First-principles data

## porous carbon-doped oxide (SiCOH) with a methyl-to-silicon ratio of 2:3 (Si27C18O45H54 supercell), reaction Si-CH3 + H2 → Si-H + CH4 of one molecule with one Si-CH3 bond, pre-reactive complex, one typical scissile bond (1.83 Å), attack at Si bearing 3 O and 1 C, leaving-group C attached to 3 H and 1 Si at 110°, 110° and 112° to the scissile bond
r2SCAN+rVV10 results
remark: the glass is a bond-switching model
Bader charge on the attacked Si atom: 3.16 e
leaving C Bader charge: -0.76 e
q_Bader(attacking H of the molecule): 0.00 e
transferred-H Bader charge: 0.00 e

## SiO2 (amorphous), reaction Si-O + HBr → Si-Br + H-O of one molecule with one Si-O bond, at a single typical bond 1.6 Å long, where the attacked silicon has 4 Si–O bonds and the leaving oxygen has 2 O–Si bonds 165° apart, ahead of the molecule's arrival
r2SCAN+rVV10 results
remark: a learned potential made the glass
Bader charge on the attacked Si atom: 3.26 e
leaving O Bader charge: -1.65 e

## hydrogenated amorphous silicon carbonitride (SiCN:H) with 39% H (modelled as Si36N22C28H54), reaction Si-H + CH3OH → Si-OCH3 + H2 of one molecule with one Si-H bond, at one 1.5 Å bond picked for a low transition state, with the attacked Si bonded to 2 H, 1 N and 1 C, and the leaving H to 1 Si, in the product
r2SCAN+rVV10 results
remark: the glass is a bond-switching model
Bader charge on the attacked Si atom: 2.94 e
partial charge (Bader) on the molecule's O: -1.38 e

## hydrogenated amorphous silicon carbide (SiC:H) with 42% H (modelled as Si40C44H60), reaction Si-C + H2O → Si-OH + H-C of one molecule with one Si-C bond, at one 1.91 Å bond picked for a low product, with the attacked Si bonded to 1 H and 3 C, and the leaving C to 1 H and 3 Si at angles of 101°, 103° and 131° to the bond, with the molecule beside it, before it reacts
r2SCAN+rVV10 results
remark: the glass is a bond-switching model
Bader charge on the attacked Si atom: 2.71 e
leaving C Bader charge: -2.03 e
partial charge (Bader) on the molecule's O: -1.23 e
transferred-H Bader charge: 0.60 e

## hybrid organosilica glass (SiCOH) with CH2 substituted for one in four bridging oxygens (simulation cell Si32C16O48H32), reaction Si-O + H2O → Si-OH + H-O of one molecule with one Si-O bond, at one 1.62 Å bond picked for a low product, with the attacked Si bonded to 4 O, and the leaving O to 2 Si at an angle of 162° to the bond, before the molecule comes
r2SCAN+rVV10 results
remark: the glass is a bond-switching model
Bader charge on the attacked Si atom: 3.28 e
leaving O Bader charge: -1.64 e

## SiN:H (amorphous, H content 20 at.%, model Si44N62H26), reaction Si-H + HF → Si-F + H2 of one molecule with one Si-H bond, at one 1.47 Å bond picked as typical, with the attacked Si bonded to H at 1.47, N at 1.72, N at 1.75 and N at 1.85 Å, and the leaving H to 1 Si, with the molecule beside it, before it reacts
r2SCAN+rVV10 results
remark: the glass is a bond-switching model; other bonds change too
Bader charge on the attacked Si atom: 2.95 e
leaving H Bader charge: -0.63 e
partial charge (Bader) on the molecule's F: -0.81 e
transferred-H Bader charge: 0.69 e